Crystal, Symmetry, System, Functional, Remark, Result
Mo3IrBiO12, P2_1/c, -, DFT (r2SCAN), with spin-orbit coupling, formation energy ΔEcp relative to the most competing phases 42 meV per atom
Be2LiBO4, Pnma, -, an optimally tuned hybrid, -, calculated VBM–CBM gap 11.30 eV
ZrSr4Ge3O12, Im-3m, -, DFT (r2SCAN), -, formation energy from the elements -2.74 eV atom⁻¹
OsMo2As7, I4/mmm, (211) surface, DFT (r2SCAN), "on (211), next to Mo", activation barrier Ea for H2(ads) dissociation calculated with the r2SCAN functional 0.22 eV; r2SCAN transition-state energy for H2 dissociation -0.26 eV; r2SCAN dissociative adsorption energy of H2 (adjacent fragments) -0.30 eV